Simulation summary

With PET-OMAD-S (machine-learned potential), we obtain for BGaP$_2$ [P3m1] (remark: without LO-TO splitting) a highest-frequency Γ mode without LO–TO splitting of 716 cm^-1.

With r2SCAN, we obtain for barium zinc oxysulfide [Cmcm] (remark: without LO-TO splitting) a highest-frequency Γ mode without LO–TO splitting of 609 cm^-1.

Calculations on AlN$_4$Sc$_3$ [Pmmm] (-0.75% isotropic strain within the (100) plane) with MACE-MPA-0 (machine-learned potential) (remark: without LO-TO splitting) yield a highest-frequency Γ mode without LO–TO splitting of 656 cm^-1.

Calculations on Mg$_3$PSb [P3m1] with PET-MAD-S 1.6+D3(BJ) (machine-learned potential) (remark: without LO-TO splitting) yield a highest-frequency Γ mode without LO–TO splitting of 312 cm^-1.

Calculations on Sc2AlGaO6 [Cm] with MACE-MPA-0 (machine-learned potential) (remark: without LO-TO splitting) yield a highest-frequency Γ mode without LO–TO splitting of 737 cm^-1.

Calculations on NiPd [C2/m] with EAM (force field) (remark: without LO-TO splitting) yield a highest-frequency Γ mode without LO–TO splitting of 253 cm^-1.

Calculations on AlCo$_4$Si [P$\bar{6}$m2] with SevenNet-0 (machine-learned potential) (remark: without LO-TO splitting) yield a highest-frequency Γ mode without LO–TO splitting of 390 cm^-1.

With PET-OMat-S (machine-learned potential), we obtain for Ge$_2$Ni$_3$RuSi$_2$ [Pm] (remark: without LO-TO splitting) a highest-frequency Γ mode without LO–TO splitting of 396 cm^-1.